The Va_Sc^× defect in orthorhombic In2ScN3 (space group Cmc2_1, no. 36) (calculated in a cell of 24 atoms) was studied in r²SCAN, where its calculated largest spacing between adjacent energy levels near the Fermi level equals 0.255 eV and its calculated occupied-unoccupied gap equals 0.255 eV.
trigonal YScAlN3 (11-20) (space group P3m1, no. 156) (6.4 Å slab) was studied in PBEsol, where its ionization potential (IP) equals 3.41 eV.
rhombohedral ordered Ga0.2Al0.8P (11-20) (space group R3m, no. 160) (3.9 Å slab) was studied in SCAN, where its electron affinity equals 3.73 eV.
MoNiSi (space group F-43m) was studied in AM05, where its magnetic moment per atom equals 0.47 μ_B/atom.